Relaxed structures from a DFT study of a Ga vacancy near the interface of pseudomorphic Al0.5Ga0.5N on GaN(0001)

They can include metastable forms and reference structures, such as a clean host or a free molecule. Learned potentials proposed many of the starting structures, and made any amorphous part.

A periodic cell (Al40Ga119N160, charge +4, net moment 1 μB), relaxed in HSE06:
319
Lattice="12.7344 0 0 0 11.0283 0 0 0 25.6158" pbc="T T T"
N 3.21 1.799 0.573
N 4.772 10.092 0.628
N 0.011 1.823 0.726
N 6.378 1.825 0.702
N 9.556 1.822 0.673
N 1.601 4.564 0.67
N 4.781 4.575 0.724
N 7.962 4.578 0.672
N 11.152 4.58 0.718
N 0.006 7.329 0.677
N 3.187 7.325 0.728
N 6.365 7.329 0.684
N 9.558 7.339 0.722
N 1.593 10.088 0.729
N 7.966 10.095 0.734
N 11.146 10.093 0.678
Ga 4.77 0.887 1.325
Ga 3.185 3.642 1.338
Ga 1.606 0.901 1.351
Ga 7.996 0.89 1.389
Ga 11.146 0.894 1.365
Ga 0.006 3.665 1.375
Ga 6.38 3.69 1.39
Ga 9.557 3.661 1.358
Ga 1.586 6.407 1.364
Ga 4.783 6.423 1.381
Ga 7.964 6.421 1.362
Ga 11.151 6.42 1.369
Ga 3.186 9.167 1.368
Ga 6.37 9.167 1.353
Ga 9.568 9.172 1.376
Ga 12.723 9.162 1.365
N 1.607 0.911 3.284
N 4.78 0.906 3.261
N 7.965 0.911 3.309
N 11.147 0.907 3.301
N 0.007 3.665 3.305
N 3.188 3.651 3.276
N 6.374 3.664 3.308
N 9.553 3.664 3.297
N 1.595 6.416 3.3
N 4.78 6.418 3.31
N 7.961 6.421 3.3
N 11.149 6.422 3.306
N 0.003 9.176 3.301
N 3.193 9.179 3.297
N 6.365 9.179 3.29
N 9.557 9.181 3.31
Ga 0.009 1.826 3.948
Ga 3.192 1.823 3.949
Ga 1.596 10.098 3.946
Ga 4.78 10.1 3.95
Ga 6.368 1.824 3.951
Ga 9.561 1.831 3.96
Ga 1.599 4.579 3.952
Ga 4.773 4.58 3.953
Ga 7.968 4.587 3.96
Ga 11.147 4.585 3.954
Ga 0.005 7.339 3.958
Ga 3.185 7.339 3.954
Ga 6.371 7.341 3.956
Ga 9.556 7.34 3.954
Ga 7.961 10.094 3.954
Ga 11.148 10.098 3.96
N 0.007 1.831 5.893
N 3.19 1.831 5.892
N 6.367 1.831 5.893
N 9.555 1.833 5.901
N 1.599 4.587 5.896
N 4.776 4.587 5.895
N 7.961 4.589 5.901
N 11.147 4.588 5.898
N 0.005 7.346 5.901
N 3.186 7.348 5.898
N 6.369 7.348 5.898
N 9.554 7.346 5.897
N 1.596 10.106 5.891
N 4.778 10.108 5.892
N 7.96 10.104 5.896
N 11.147 10.104 5.902
Ga 1.597 0.913 6.54
Ga 4.778 0.914 6.544
Ga 7.961 0.914 6.54
Ga 11.149 0.915 6.54
Ga 0.005 3.669 6.54
Ga 3.187 3.668 6.543
Ga 6.368 3.67 6.542
Ga 9.555 3.672 6.541
Ga 1.596 6.426 6.54
Ga 4.777 6.427 6.539
Ga 7.962 6.43 6.539
Ga 11.146 6.428 6.54
Ga 0.006 9.186 6.54
Ga 3.186 9.187 6.54
Ga 6.368 9.187 6.54
Ga 9.553 9.185 6.539
N 1.596 0.921 8.496
N 4.775 0.921 8.495
N 7.958 0.921 8.493
N 11.147 0.922 8.492
N 0.004 3.675 8.496
N 3.186 3.674 8.496
N 6.366 3.676 8.497
N 9.552 3.678 8.49
N 1.594 6.431 8.492
N 4.776 6.432 8.494
N 7.96 6.435 8.489
N 11.144 6.435 8.492
N 0.005 9.193 8.492
N 3.185 9.194 8.496
N 6.365 9.193 8.491
N 9.551 9.192 8.491
Ga 0.003 1.838 9.129
Ga 3.186 1.84 9.131
Ga 6.366 1.838 9.13
Ga 9.554 1.841 9.119
Ga 1.596 4.596 9.127
Ga 4.774 4.596 9.13
Ga 7.962 4.599 9.119
Ga 11.144 4.596 9.122
Ga 0.003 7.354 9.12
Ga 3.184 7.354 9.122
Ga 6.369 7.355 9.12
Ga 9.551 7.354 9.123
Ga 1.592 10.113 9.13
Ga 4.777 10.113 9.128
Ga 7.959 10.11 9.122
Ga 11.145 10.111 9.119
N 0.004 1.841 11.097
N 3.186 1.847 11.099
N 6.361 1.842 11.098
N 9.553 1.847 11.078
N 1.599 4.602 11.092
N 4.769 4.601 11.098
N 7.962 4.606 11.079
N 11.141 4.601 11.083
N 0.003 7.361 11.08
N 3.181 7.36 11.085
N 6.369 7.362 11.079
N 9.548 7.359 11.084
N 1.589 10.121 11.098
N 4.777 10.124 11.093
N 7.957 10.115 11.084
N 11.143 10.117 11.079
Ga 1.597 0.929 11.722
Ga 4.77 0.928 11.728
Ga 7.964 0.925 11.697
Ga 11.138 0.923 11.707
Ga -0.001 3.686 11.698
Ga 3.181 3.679 11.727
Ga 6.373 3.688 11.697
Ga 9.549 3.683 11.707
Ga 1.59 6.444 11.709
Ga 4.778 6.449 11.7
Ga 7.956 6.442 11.71
Ga 11.143 6.442 11.697
Ga 3.185 9.198 11.701
Ga 6.367 9.197 11.709
Ga 9.551 9.198 11.7
Ga 12.729 9.196 11.709
N 4.738 0.921 13.734
N 7.992 0.946 13.663
N 11.109 0.913 13.684
N 1.63 0.953 13.714
N 0.026 3.708 13.663
N 3.154 3.665 13.733
N 6.403 3.713 13.663
N 9.519 3.672 13.684
N 1.561 6.435 13.689
N 7.926 6.434 13.688
N 4.806 6.475 13.668
N 11.169 6.464 13.661
N 3.212 9.219 13.668
N 6.337 9.189 13.687
N 9.576 9.222 13.665
N 12.699 9.186 13.688
Ga 6.387 1.862 14.245
Al 9.55 1.854 14.244
Al 1.576 4.619 14.239
Ga 4.793 4.625 14.245
Al 7.965 4.617 14.247
Al 12.726 7.364 14.247
Al 4.775 10.109 14.246
Al 11.135 10.121 14.249
Al 3.183 1.853 14.298
Ga 12.719 1.858 14.251
Ga 11.138 4.613 14.258
Ga 3.183 7.369 14.266
Al 6.37 7.374 14.255
Ga 9.551 7.369 14.261
Ga 1.589 10.105 14.258
Ga 7.959 10.121 14.264
N 9.519 1.842 16.154
N 0.006 1.875 16.228
N 6.421 1.886 16.226
N 1.538 4.613 16.151
N 7.933 4.605 16.155
N 11.166 4.628 16.231
N 4.822 4.657 16.224
N 12.69 7.347 16.157
N 6.339 7.368 16.172
N 9.576 7.388 16.235
N 1.611 10.116 16.239
N 4.743 10.089 16.161
N 7.977 10.143 16.245
N 11.101 10.107 16.16
N 3.153 1.841 16.345
N 3.209 7.393 16.25
Al 1.511 0.889 16.731
Ga 4.864 0.885 16.716
Ga 3.176 3.806 16.709
Al 7.983 0.938 16.771
Ga 11.114 0.927 16.776
Al 6.387 3.715 16.763
Ga 9.541 3.692 16.776
Al 12.723 3.699 16.772
Al 11.135 6.449 16.775
Ga 1.568 6.467 16.777
Al 4.789 6.48 16.78
Ga 7.953 6.454 16.784
Al 3.187 9.21 16.797
Ga 6.36 9.204 16.808
Al 9.547 9.207 16.78
Ga 12.701 9.187 16.776
Al 3.184 1.871 18.592
N 1.599 0.935 18.673
N 4.766 0.94 18.745
N 7.996 0.958 18.678
N 0.034 3.708 18.684
N 3.158 3.708 18.735
N 6.403 3.735 18.67
N 4.81 6.487 18.692
N 11.166 6.464 18.682
N 9.569 9.229 18.69
N 3.225 9.252 18.732
N 11.107 0.915 18.754
N 9.514 3.679 18.753
N 1.558 6.435 18.758
N 7.914 6.454 18.761
N 6.293 9.233 18.819
N 12.689 9.181 18.755
Ga 6.389 1.884 19.256
Al 9.546 1.86 19.296
Ga 12.726 1.861 19.28
Al 1.577 4.61 19.28
Ga 4.8 4.635 19.27
Al 7.962 4.63 19.299
Ga 11.142 4.616 19.303
Ga 3.188 7.372 19.297
Al 6.358 7.393 19.317
Ga 9.555 7.376 19.306
Al 12.713 7.355 19.295
Ga 1.574 10.112 19.289
Ga 7.964 10.141 19.311
Al 11.123 10.119 19.301
Al 4.742 10.195 19.348
N 9.528 1.839 21.203
N 6.638 2.015 21.195
N 1.558 4.567 21.194
N 7.94 4.623 21.207
N 12.68 7.312 21.2
N 6.326 7.396 21.224
N 11.095 10.096 21.209
N 0.032 1.853 21.262
N 11.183 4.606 21.278
N 4.831 4.66 21.263
N 3.211 7.37 21.279
N 9.587 7.383 21.28
N 1.581 10.08 21.275
N 7.984 10.144 21.295
N 4.672 10.261 21.408
Ga 11.09 0.908 21.845
Ga 9.547 3.69 21.846
Ga 1.543 6.458 21.85
Ga 7.965 6.468 21.849
Al 8.028 0.91 21.857
Al 12.728 3.672 21.858
Al 6.405 3.768 21.855
Ga 3.194 4.047 21.934
Al 11.13 6.42 21.852
Al 4.806 6.504 21.86
Al 3.085 9.129 21.901
Ga 12.649 9.125 21.856
Ga 6.411 9.206 21.916
Al 9.554 9.19 21.857
Al 1.264 0.706 21.96
N 4.305 0.418 22.065
N 4.434 0.515 23.317
N 1.583 0.898 23.739
N 8.028 0.918 23.746
N 0.034 3.671 23.743
N 6.419 3.718 23.741
N 4.813 6.428 23.75
N 11.175 6.439 23.744
N 9.586 9.208 23.75
N 11.123 0.879 23.798
N 3.166 3.623 23.766
N 9.521 3.643 23.807
N 1.546 6.369 23.798
N 7.939 6.417 23.804
N 3.167 9.119 23.764
N 6.364 9.126 23.836
N 12.688 9.142 23.806
Al 3.099 1.82 24.32
Al 9.609 1.833 24.409
Ga 12.703 1.845 24.426
Al 1.55 4.572 24.418
Ga 4.809 4.597 24.432
Al 8.01 4.635 24.408
Ga 11.149 4.596 24.399
Ga 3.167 7.276 24.421
Al 6.385 7.306 24.422
Al 12.718 7.32 24.411
Ga 9.571 7.355 24.401
Al 4.761 9.894 24.394
Ga 1.57 10.04 24.437
Ga 7.986 10.084 24.431
Al 11.136 10.087 24.412
Ga 6.708 2.017 24.492

A periodic cell (Al40Ga119N160, charge +4, net moment 1 μB), relaxed in HSE06:
319
Lattice="12.7344 0 0 0 11.0283 0 0 0 25.6158" pbc="T T T"
N 3.166 1.85 0.63
N 4.751 10.155 0.575
N 6.355 1.861 0.701
N 9.529 1.853 0.672
N 12.714 1.857 0.733
N 1.571 4.612 0.686
N 4.763 4.618 0.733
N 7.94 4.616 0.671
N 11.127 4.612 0.722
N 3.171 7.37 0.729
N 6.345 7.379 0.671
N 9.537 7.371 0.718
N 12.717 7.364 0.679
N 1.571 10.124 0.731
N 7.942 10.127 0.721
N 11.122 10.123 0.678
Ga 4.74 0.935 1.326
Ga 6.337 9.215 1.338
Ga 1.571 0.937 1.37
Ga 7.971 0.926 1.388
Ga 11.121 0.926 1.367
Ga 3.159 3.696 1.356
Ga 6.357 3.728 1.39
Ga 9.534 3.693 1.358
Ga 12.718 3.699 1.378
Ga 1.563 6.447 1.369
Ga 11.132 6.449 1.37
Ga 4.765 6.46 1.382
Ga 7.943 6.457 1.359
Ga 3.171 9.215 1.352
Ga 9.547 9.201 1.375
Ga 12.703 9.193 1.366
N 1.585 0.935 3.299
N 4.763 0.933 3.262
N 7.947 0.935 3.307
N 11.127 0.93 3.303
N 3.171 3.685 3.292
N 6.358 3.69 3.309
N 9.535 3.689 3.298
N 12.724 3.691 3.311
N 1.58 6.448 3.304
N 4.766 6.449 3.309
N 7.942 6.449 3.296
N 11.132 6.448 3.307
N 3.181 9.211 3.286
N 6.345 9.21 3.276
N 9.537 9.205 3.307
N 12.72 9.202 3.302
Ga 1.581 10.122 3.947
Ga 6.351 1.849 3.951
Ga 3.175 1.851 3.951
Ga 9.542 1.855 3.961
Ga 12.722 1.851 3.953
Ga 1.581 4.609 3.957
Ga 4.76 4.609 3.956
Ga 7.952 4.612 3.959
Ga 11.13 4.609 3.954
Ga 3.172 7.37 3.951
Ga 6.356 7.371 3.953
Ga 9.539 7.364 3.954
Ga 12.722 7.365 3.96
Ga 4.764 10.128 3.95
Ga 7.943 10.118 3.951
Ga 11.131 10.122 3.96
N 3.18 1.846 5.894
N 6.357 1.846 5.893
N 9.542 1.847 5.901
N 12.73 1.846 5.897
N 1.588 4.604 5.9
N 4.768 4.606 5.899
N 7.951 4.606 5.9
N 11.135 4.604 5.898
N 3.178 7.366 5.896
N 6.36 7.366 5.896
N 9.542 7.361 5.898
N 12.729 7.361 5.902
N 1.588 10.118 5.893
N 4.769 10.122 5.892
N 7.948 10.118 5.895
N 11.136 10.118 5.902
Ga 1.587 0.926 6.54
Ga 4.769 0.928 6.545
Ga 7.95 0.927 6.541
Ga 11.137 0.928 6.54
Ga 3.178 3.683 6.541
Ga 6.36 3.684 6.541
Ga 9.545 3.686 6.541
Ga 12.728 3.685 6.539
Ga 1.588 6.443 6.541
Ga 4.768 6.445 6.541
Ga 7.951 6.445 6.541
Ga 11.136 6.441 6.54
Ga 3.178 9.201 6.542
Ga 6.359 9.201 6.543
Ga 9.542 9.199 6.541
Ga 12.73 9.2 6.54
N 1.593 0.922 8.496
N 4.774 0.922 8.496
N 7.954 0.923 8.497
N 11.142 0.924 8.49
N -0.001 3.681 8.492
N 3.182 3.678 8.493
N 6.364 3.678 8.494
N 9.549 3.682 8.491
N 1.593 6.439 8.493
N 4.772 6.44 8.497
N 7.954 6.44 8.493
N 11.141 6.438 8.493
N 0.002 9.196 8.493
N 3.184 9.196 8.497
N 6.362 9.197 8.495
N 9.546 9.196 8.495
Ga 3.185 1.841 9.129
Ga 6.363 1.841 9.13
Ga 9.551 1.843 9.119
Ga 12.733 1.842 9.123
Ga 1.591 4.599 9.121
Ga 4.772 4.599 9.123
Ga 7.958 4.6 9.12
Ga 11.141 4.599 9.123
Ga 0 7.357 9.121
Ga 3.181 7.359 9.131
Ga 6.366 7.359 9.127
Ga 9.549 7.355 9.122
Ga 1.592 10.112 9.131
Ga 4.774 10.114 9.132
Ga 7.954 10.112 9.129
Ga 11.143 10.115 9.119
N 0.003 1.837 11.085
N 3.193 1.837 11.094
N 6.364 1.835 11.098
N 9.558 1.839 11.079
N 1.598 4.595 11.081
N 4.775 4.595 11.086
N 7.964 4.596 11.079
N 11.146 4.593 11.085
N 9.553 7.35 11.083
N 0.006 7.352 11.08
N 3.184 7.356 11.101
N 6.371 7.358 11.093
N 1.598 10.106 11.099
N 4.779 10.111 11.1
N 7.955 10.105 11.097
N 11.15 10.111 11.079
Ga 1.595 0.921 11.702
Ga 4.776 0.914 11.729
Ga 7.969 0.922 11.696
Ga 11.147 0.918 11.709
Ga 0.006 3.676 11.703
Ga 3.184 3.676 11.711
Ga 6.372 3.681 11.698
Ga 9.554 3.675 11.707
Ga 1.59 6.429 11.712
Ga 4.779 6.431 11.702
Ga 7.963 6.431 11.707
Ga 11.149 6.432 11.699
Ga 0.001 9.186 11.71
Ga 3.191 9.193 11.724
Ga 6.364 9.19 11.727
Ga 9.56 9.188 11.694
N 1.628 0.933 13.668
N 4.755 0.889 13.735
N 8.005 0.937 13.662
N 11.126 0.898 13.687
N 0.04 3.688 13.669
N 3.16 3.654 13.69
N 6.404 3.696 13.665
N 9.531 3.656 13.684
N 1.567 6.406 13.692
N 4.811 6.44 13.669
N 7.94 6.412 13.683
N 11.182 6.446 13.663
N 3.229 9.208 13.716
N 6.337 9.173 13.732
N 9.595 9.201 13.658
N 12.713 9.165 13.688
Al 3.178 1.841 14.247
Ga 6.395 1.847 14.246
Al 9.569 1.838 14.245
Al 7.973 4.592 14.245
Al 6.376 7.329 14.24
Ga 7.988 10.112 14.241
Al 11.153 10.105 14.245
Ga 0.01 1.837 14.268
Al 1.598 4.585 14.258
Ga 4.78 4.586 14.266
Ga 11.155 4.592 14.261
Al 0.006 7.344 14.251
Ga 3.188 7.331 14.257
Ga 9.565 7.347 14.256
Ga 1.585 10.114 14.26
Al 4.783 10.104 14.299
N 0.048 1.845 16.248
N 3.147 1.824 16.162
N 9.542 1.816 16.153
N 6.431 1.867 16.226
N 1.574 4.558 16.175
N 4.806 4.595 16.249
N 7.948 4.57 16.154
N 11.186 4.603 16.234
N 3.212 7.337 16.236
N 6.349 7.296 16.153
N 12.713 7.323 16.163
N 9.593 7.362 16.231
N 1.609 10.127 16.241
N 8.025 10.124 16.219
N 11.125 10.087 16.154
N 4.757 10.084 16.346
Ga 4.787 1.017 16.716
Al 3.114 9.136 16.735
Ga 6.469 9.121 16.709
Al 1.605 0.919 16.799
Al 7.997 0.921 16.76
Ga 11.151 0.908 16.776
Al 0.011 3.668 16.785
Ga 3.179 3.663 16.81
Al 6.395 3.693 16.772
Ga 9.563 3.665 16.776
Ga 1.577 6.402 16.787
Al 4.784 6.415 16.779
Ga 7.981 6.408 16.776
Al 11.157 6.423 16.777
Al 9.588 9.181 16.768
Ga 12.719 9.17 16.777
Al 4.799 10.096 18.594
N 1.668 0.928 18.733
N 4.786 0.904 18.745
N 8.021 0.928 18.667
N 0.048 3.684 18.693
N 6.415 3.699 18.679
N 4.814 6.44 18.694
N 11.185 6.441 18.684
N 3.2 9.184 18.677
N 6.374 9.152 18.734
N 9.6 9.202 18.677
N 11.134 0.893 18.752
N 3.176 3.597 18.824
N 9.533 3.652 18.753
N 1.572 6.385 18.768
N 7.938 6.412 18.754
N 12.711 9.155 18.756
Ga 0.018 1.839 19.302
Ga 6.414 1.841 19.255
Al 9.573 1.835 19.296
Al 1.599 4.558 19.32
Ga 4.799 4.583 19.312
Al 7.975 4.59 19.296
Ga 11.162 4.592 19.308
Al 0 7.328 19.304
Ga 3.193 7.33 19.289
Al 6.372 7.334 19.282
Ga 9.574 7.35 19.295
Ga 1.588 10.098 19.292
Ga 7.996 10.115 19.265
Al 11.15 10.102 19.293
Al 3.239 1.769 19.351
N 9.547 1.822 21.203
N 6.645 2.002 21.193
N 1.58 4.521 21.226
N 7.945 4.591 21.204
N 6.324 7.336 21.198
N 12.701 7.313 21.211
N 11.108 10.099 21.198
N 0.043 1.855 21.277
N 4.807 4.62 21.297
N 11.183 4.608 21.282
N 3.202 7.355 21.272
N 9.589 7.379 21.275
N 1.572 10.115 21.277
N 8.019 10.136 21.258
N 3.269 1.681 21.41
Ga 11.143 0.915 21.847
Ga 9.56 3.672 21.847
Ga 7.998 6.408 21.845
Al 9.606 9.188 21.846
Al 1.491 0.87 21.904
Al 8.04 0.915 21.852
Ga 3.2 3.709 21.917
Al 12.731 3.669 21.864
Al 6.39 3.759 21.857
Ga 1.54 6.363 21.855
Al 4.77 6.444 21.866
Al 11.144 6.422 21.853
Ga 6.681 9.02 21.933
Ga 12.65 9.151 21.855
Al 2.83 9.001 21.966
N 4.112 0.772 22.067
N 4.259 0.833 23.32
N 8.005 0.947 23.739
N 6.396 3.749 23.746
N 11.159 6.466 23.746
N 3.16 9.187 23.742
N 9.562 9.231 23.738
N 1.532 0.938 23.767
N 11.091 0.901 23.802
N 0.016 3.707 23.756
N 3.122 3.715 23.838
N 9.499 3.671 23.809
N 1.533 6.427 23.805
N 4.795 6.468 23.751
N 7.91 6.456 23.796
N 6.309 9.204 23.766
N 12.671 9.172 23.806
Al 4.714 10.046 24.322
Al 2.991 1.937 24.395
Al 9.589 1.862 24.408
Ga 12.672 1.869 24.422
Al 1.539 4.627 24.425
Ga 4.761 4.627 24.431
Ga 11.135 4.62 24.402
Al 7.983 4.662 24.408
Ga 3.161 7.314 24.43
Al 6.342 7.341 24.419
Ga 9.556 7.378 24.401
Al 12.702 7.357 24.412
Ga 1.522 10.126 24.439
Ga 7.979 10.136 24.428
Al 11.118 10.118 24.412
Ga 6.681 2.05 24.489

A periodic cell (Al40Ga119N160, charge +3), relaxed in HSE06:
319
Lattice="12.7344 0 0 0 11.0283 0 0 0 25.6158" pbc="T T T"
N 3.208 1.798 0.572
N 4.771 10.091 0.627
N 0.012 1.823 0.728
N 6.376 1.824 0.681
N 9.56 1.823 0.671
N 1.603 4.564 0.669
N 4.781 4.575 0.718
N 7.965 4.581 0.67
N 11.155 4.581 0.717
N 0.008 7.329 0.678
N 3.188 7.324 0.73
N 6.366 7.331 0.683
N 9.56 7.341 0.722
N 1.593 10.087 0.731
N 7.967 10.096 0.729
N 11.148 10.094 0.68
Ga 1.608 0.901 1.345
Ga 4.774 0.889 1.313
Ga 3.188 3.641 1.328
Ga 9.557 3.662 1.348
Ga 6.372 9.169 1.343
Ga 7.992 0.894 1.371
Ga 11.145 0.896 1.358
Ga 0.007 3.665 1.368
Ga 6.382 3.685 1.37
Ga 1.587 6.405 1.359
Ga 4.785 6.42 1.373
Ga 7.965 6.421 1.353
Ga 11.152 6.42 1.363
Ga 3.188 9.166 1.362
Ga 9.566 9.175 1.368
Ga 12.723 9.162 1.36
N 1.608 0.91 3.283
N 4.781 0.906 3.255
N 7.965 0.912 3.299
N 11.148 0.907 3.299
N 0.008 3.666 3.304
N 3.189 3.651 3.272
N 6.375 3.663 3.297
N 9.555 3.665 3.293
N 1.596 6.415 3.299
N 4.781 6.418 3.307
N 7.962 6.421 3.297
N 11.15 6.423 3.304
N 0.003 9.176 3.3
N 3.193 9.178 3.296
N 6.366 9.18 3.286
N 9.557 9.181 3.307
Ga 0.009 1.826 3.942
Ga 3.194 1.823 3.942
Ga 6.369 1.825 3.94
Ga 1.601 4.578 3.946
Ga 4.776 4.579 3.943
Ga 7.968 4.586 3.949
Ga 11.148 4.585 3.947
Ga 3.187 7.338 3.948
Ga 6.372 7.342 3.948
Ga 9.556 7.341 3.947
Ga 1.597 10.098 3.94
Ga 4.781 10.101 3.941
Ga 7.962 10.096 3.944
Ga 9.56 1.831 3.951
Ga 0.005 7.338 3.953
Ga 11.148 10.098 3.954
N 0.008 1.831 5.89
N 3.191 1.831 5.887
N 6.367 1.831 5.886
N 9.555 1.833 5.895
N 1.6 4.587 5.893
N 4.777 4.587 5.889
N 7.961 4.589 5.894
N 11.148 4.589 5.895
N 0.006 7.346 5.898
N 3.187 7.348 5.894
N 6.37 7.349 5.893
N 9.554 7.346 5.894
N 1.597 10.106 5.888
N 4.779 10.108 5.887
N 7.96 10.104 5.89
N 11.148 10.104 5.898
Ga 1.597 0.914 6.536
Ga 4.779 0.914 6.538
Ga 7.961 0.914 6.533
Ga 11.149 0.915 6.535
Ga 0.006 3.67 6.536
Ga 3.188 3.668 6.537
Ga 6.369 3.67 6.535
Ga 9.555 3.672 6.535
Ga 1.597 6.426 6.536
Ga 4.778 6.427 6.534
Ga 7.962 6.429 6.533
Ga 11.146 6.428 6.536
Ga 0.006 9.186 6.536
Ga 3.187 9.187 6.535
Ga 6.369 9.187 6.534
Ga 9.553 9.185 6.534
N 1.597 0.921 8.492
N 4.776 0.921 8.49
N 7.959 0.921 8.488
N 11.147 0.922 8.488
N 0.004 3.676 8.492
N 3.186 3.674 8.491
N 6.367 3.676 8.491
N 9.553 3.678 8.485
N 1.595 6.432 8.489
N 4.777 6.432 8.489
N 7.96 6.435 8.485
N 11.145 6.435 8.49
N 0.005 9.193 8.489
N 3.185 9.193 8.491
N 6.366 9.193 8.486
N 9.552 9.192 8.487
Ga 0.004 1.838 9.127
Ga 3.187 1.84 9.129
Ga 6.367 1.838 9.127
Ga 9.554 1.841 9.117
Ga 1.597 4.596 9.125
Ga 4.775 4.596 9.127
Ga 7.962 4.599 9.117
Ga 11.144 4.596 9.12
Ga 0.003 7.354 9.119
Ga 3.185 7.354 9.121
Ga 6.37 7.355 9.117
Ga 9.551 7.354 9.121
Ga 1.593 10.113 9.128
Ga 4.778 10.114 9.125
Ga 7.959 10.11 9.12
Ga 11.145 10.111 9.118
N 0.004 1.841 11.094
N 3.186 1.847 11.093
N 6.362 1.843 11.091
N 9.553 1.847 11.074
N 1.599 4.602 11.089
N 4.77 4.601 11.094
N 7.962 4.606 11.074
N 11.141 4.601 11.081
N 0.003 7.361 11.078
N 3.182 7.361 11.083
N 6.369 7.362 11.075
N 9.548 7.359 11.082
N 1.59 10.121 11.095
N 4.777 10.123 11.087
N 7.957 10.115 11.079
N 11.144 10.117 11.076
Ga 1.598 0.93 11.723
Ga 4.771 0.928 11.729
Ga 7.964 0.925 11.698
Ga 11.138 0.924 11.709
Ga -0.001 3.686 11.7
Ga 3.183 3.679 11.729
Ga 6.373 3.688 11.698
Ga 9.548 3.683 11.709
Ga 1.59 6.444 11.711
Ga 4.778 6.448 11.702
Ga 7.956 6.442 11.712
Ga 11.143 6.442 11.7
Ga 3.186 9.199 11.703
Ga 6.367 9.197 11.711
Ga 9.551 9.199 11.702
Ga 12.729 9.197 11.711
N 4.739 0.921 13.724
N 7.992 0.947 13.658
N 11.109 0.913 13.683
N 1.631 0.953 13.709
N 0.026 3.709 13.662
N 3.155 3.665 13.727
N 6.403 3.713 13.658
N 9.519 3.673 13.682
N 1.562 6.434 13.688
N 7.926 6.434 13.686
N 4.807 6.474 13.666
N 11.169 6.464 13.661
N 3.213 9.22 13.666
N 6.337 9.189 13.685
N 9.576 9.223 13.663
N 12.7 9.186 13.688
Al 1.578 4.617 14.245
Al 3.185 1.852 14.305
Ga 6.386 1.862 14.253
Al 9.548 1.853 14.251
Ga 12.72 1.858 14.258
Ga 4.794 4.623 14.253
Al 7.963 4.615 14.254
Ga 11.137 4.612 14.264
Ga 3.185 7.369 14.272
Al 6.37 7.375 14.261
Ga 9.55 7.369 14.268
Al 12.726 7.364 14.251
Ga 1.59 10.107 14.264
Al 4.776 10.113 14.252
Ga 7.958 10.124 14.273
Al 11.134 10.122 14.254
N 9.517 1.841 16.154
N 0.008 1.874 16.229
N 6.42 1.885 16.218
N 1.54 4.612 16.153
N 7.93 4.604 16.157
N 11.166 4.628 16.233
N 4.822 4.654 16.225
N 12.691 7.347 16.158
N 6.339 7.369 16.173
N 9.575 7.389 16.236
N 1.612 10.119 16.241
N 4.744 10.094 16.162
N 7.976 10.145 16.246
N 11.1 10.107 16.16
N 3.154 1.841 16.323
N 3.21 7.394 16.251
Al 1.521 0.895 16.74
Ga 4.869 0.891 16.745
Ga 3.178 3.796 16.721
Al 7.976 0.943 16.794
Ga 11.112 0.928 16.785
Al 6.387 3.706 16.786
Ga 9.537 3.691 16.789
Al 12.723 3.699 16.779
Al 11.134 6.449 16.783
Ga 1.57 6.465 16.784
Al 4.791 6.477 16.788
Ga 7.951 6.451 16.795
Al 3.191 9.213 16.805
Ga 6.358 9.207 16.82
Al 9.544 9.209 16.789
Ga 12.701 9.189 16.783
Al 3.193 1.868 18.636
N 1.602 0.937 18.678
N 4.768 0.941 18.743
N 7.994 0.96 18.683
N 0.035 3.709 18.687
N 3.159 3.707 18.74
N 6.403 3.732 18.677
N 4.811 6.489 18.694
N 11.166 6.464 18.686
N 9.569 9.23 18.693
N 3.226 9.251 18.735
N 11.109 0.916 18.756
N 9.514 3.681 18.758
N 1.559 6.434 18.761
N 7.914 6.456 18.765
N 6.291 9.237 18.823
N 12.69 9.18 18.757
Al 9.537 1.857 19.315
Ga 12.726 1.861 19.289
Al 1.58 4.608 19.288
Ga 4.812 4.632 19.285
Al 7.954 4.627 19.32
Ga 11.139 4.614 19.313
Ga 3.192 7.372 19.305
Al 6.358 7.398 19.327
Ga 9.553 7.379 19.317
Al 12.713 7.354 19.301
Ga 1.576 10.11 19.296
Al 11.121 10.121 19.308
Ga 7.963 10.154 19.325
Ga 6.398 1.89 19.397
Al 4.741 10.207 19.362
N 9.55 1.835 21.213
N 1.566 4.562 21.2
N 7.943 4.645 21.218
N 12.683 7.309 21.204
N 6.325 7.411 21.23
N 11.1 10.096 21.213
N 0.048 1.852 21.266
N 6.531 1.956 21.268
N 11.187 4.607 21.283
N 4.843 4.666 21.267
N 3.212 7.365 21.284
N 9.59 7.394 21.287
N 1.577 10.072 21.279
N 7.987 10.157 21.299
N 4.65 10.258 21.42
Ga 11.089 0.91 21.848
Al 7.952 0.974 21.822
Al 6.42 3.671 21.823
Ga 9.534 3.684 21.838
Al 12.732 3.67 21.859
Ga 3.215 4.039 21.929
Al 11.127 6.421 21.853
Ga 1.548 6.452 21.851
Al 4.817 6.497 21.861
Ga 7.963 6.468 21.851
Al 3.085 9.123 21.904
Ga 12.647 9.123 21.858
Ga 6.408 9.232 21.912
Al 9.546 9.205 21.858
Al 1.284 0.706 21.96
N 4.245 0.403 22.082
N 4.401 0.508 23.33
N 1.575 0.894 23.745
N 8.04 0.92 23.744
N 0.036 3.67 23.746
N 6.428 3.73 23.742
N 11.176 6.439 23.748
N 11.128 0.877 23.805
N 3.167 3.619 23.765
N 9.524 3.645 23.809
N 1.547 6.365 23.801
N 4.815 6.431 23.754
N 7.943 6.425 23.811
N 3.164 9.112 23.771
N 6.365 9.131 23.838
N 12.688 9.139 23.811
N 9.589 9.21 23.753
Al 3.101 1.81 24.311
Al 9.604 1.831 24.397
Ga 12.703 1.843 24.423
Ga 6.7 2.013 24.449
Al 1.556 4.566 24.412
Ga 4.821 4.593 24.417
Al 8.006 4.635 24.395
Ga 11.147 4.594 24.392
Ga 3.17 7.272 24.418
Al 6.388 7.312 24.416
Al 12.719 7.318 24.409
Ga 9.57 7.359 24.396
Al 4.761 9.898 24.388
Ga 1.57 10.038 24.435
Ga 7.988 10.098 24.415
Al 11.137 10.088 24.41
